{"compound": "TlFe2SnCl8", "space_group": "No. 1", "method": "HSE", "calculated least direct gap [eV]": 2.67, "calculated band gap with spin-orbit coupling [eV]": 1.94}
{"compound": "KNaZnCl4", "space_group": "No. 11", "method": "HSE", "calculated least direct gap [eV]": 5.96, "calculated band gap with spin-orbit coupling [eV]": 5.95}
{"compound": "CsAgFe2I8", "space_group": "No. 147", "method": "HSE", "calculated least direct gap [eV]": 1.95, "calculated band gap with spin-orbit coupling [eV]": 1.81}
{"compound": "MgCrSi2O6", "space_group": "No. 14", "method": "HSE", "calculated least direct gap [eV]": 3.27}